Formula	Space group	Case	Method	Remark	Result
OH-covered m-ZrO2(-111) with 4.5 nm⁻² bridge-bonded OH	-	etch step *Zr + *OH + HF(g) + NH3(g) → *Zr-F + H2O(g) + NH3(g) (HF turning OH into H2O, with NH3 as the proton's relay), A = 1.33 nm² per surface cell	RPBE//r2SCAN+rVV10	not checked against measurements; no saddle was found; the barrier from the intact adsorbed state is unknown	maximum energy climb along the path through desorption, from any state to a later one 0.88 eV
amorphous In-Zn-O with In:Zn = 1:1	-	In atom (bonded to 5 O and 1 H; to 5 O without the defect; 1.98 Å from the defect) at an O vacancy holding two H (charge 0; as two H on metals; the missing O was bonded to 3 In and 1 Zn; nearest metals Zn at 1.9 Å, In at 2.1 Å, In at 2.2 Å, In at 2.7 Å and Zn at 3.2 Å)	DFT-r2SCAN	such values missed their lab check, which had only other elements; a learned potential made the glass	indium-115 quadrupolar coupling C_Q 237 MHz; ηQ 0.15
wurtzite ZnO with Mg on 41.7% of the cation sites	-	stress-free, one quasi-random Zn28Mg20O48 cell	r2SCAN+rVV10	-	V per cation 23.43 Å³; ratio of the c to the a lattice parameter 1.586; mean internal coordinate u 0.3843
reaction CoCp(CO)2* → Co(cyclo[CCHCHCHCH])(CO)2* + H* on Co/Si-terminated CoSi(100)	-	-	r2SCAN+rVV10//rev-vdW-DF2	this method puts whole depositions too far uphill; the energy of spin polarization is rev-vdW-DF2's; the slab's lower magnetic state isn't used	ΔE of reaction with adsorbates at infinite separation -0.30 eV
single gas-phase pair of neutral C and Sb atoms	-	state: lowest found, energy reference: free atoms	scalar-relativistic MP2	not checked against measurements; the basis may hold a barely bound electron too tightly	pair interaction energy at an interatomic distance of 0.15 Å 10053.1 eV
gas-phase dissociative ionization e⁻ + Si(NMe2)2 → Si(NMe2) + NMe2⁺ + 2 e⁻	-	-	CCSD(T)//ωB97X-D3(BJ)	not checked against measurements; a ground state's spin is unsure; the ion is taken intact, though it has a lower isomer	reaction threshold energy from thermochemistry at 0 K 12.53 eV
dissociation of adsorbed HCOOH into adsorbed HCOO and H on O-precovered Mo(110) (10.7 O atoms per nm²)	-	lateral cell area: 1.12 nm²	rev-vdW-DF2	the layer has a lower arrangement that the search missed; counts from the reactant's rearranged layer; the top may be too high, as its layer is in a higher form than the reactant's	length of the breaking O-H bond in the transition state 1.33 angstrom; imaginary frequency of the transition state (magnitude, rigid slab) 1150 cm⁻¹; Q_ads^TS (Bader, net) -0.39 e; E_ZPE(TS) − E_ZPE(IS) -0.16 eV
gaseous SiH3(NSi2H6)	-	name: trisilylamine (TSA)	r2SCAN-D4//ωB97X-D3(BJ)	not checked against measurements; the ion is at best metastable	adiabatic electron affinity (AEA) -0.47 eV; anion vertical electron detachment energy (VEDE) 1.21 eV
indium gallium zinc oxide	P2/m, #10	O vacancy paired with a Zn-on-Ga antisite defect, ordered cations, at the O site with nearest neighbours 2 Ga + 2 Zn (d_avg = 1.99 Å), spin moment 1 μB in the 0 charge state and 0 μB in the -1 charge state	DFT-HSE06	one charge is never the lowest (negative U); from an extrapolated curve; such values missed their lab check	lattice relaxation energy in charge state -1, starting from the relaxed structure of charge state 0 0.94 eV; Huang–Rhys factor in charge state -1, starting from the geometry of charge state 0 37
gaseous IrBr(CO)3	-	name: bromotricarbonyliridium	ωB97M-V//ωB97X-D3(BJ)	not checked against measurements	vertical ionisation energy (VIE) 8.99 eV; adiabatic IP 8.81 eV; vertical electron affinity 1.33 eV; adiabatic electron affinity (AEA) 1.58 eV; anion vertical electron detachment energy (VEDE) 2.03 eV
CH3OH* dissociation to CH3O* + H* at the (110) surface of tungsten	-	-	harmonic transition-state theory on optB88-vdW//rev-vdW-DF2	the same calculation in rev-vdW-DF2 missed its lab check on barriers	lg(k_fwd/s⁻¹) at 200 °C 10.3; lg(k_fwd/s⁻¹) at 300 °C 10.7; lg(k_fwd/s⁻¹) at 400 °C 11.0; log10 kb (s⁻¹ per site, unit coverages) at 300 °C -2.2; reactive sticking coefficient at 300 °C (log10) 0.0
carbon	Fd-3m, #227	ordered alloy with gallium at a site fraction x = 1/16 on the carbon sublattice, neutral C15Ga supercell, space group F-43m, (111)[11-2] shear, all other stress components relaxed	RPBE	-	Cauchy shear stress at 1.4% shear strain 3.39 GPa; Cauchy shear stress at 3.5% shear strain 8.74 GPa; Cauchy shear stress at 7% shear strain 18.0 GPa; Cauchy shear stress at 10.5% shear strain 26.9 GPa; Cauchy shear stress at 14% shear strain 35.1 GPa; Cauchy shear stress at 17.5% shear strain 42.1 GPa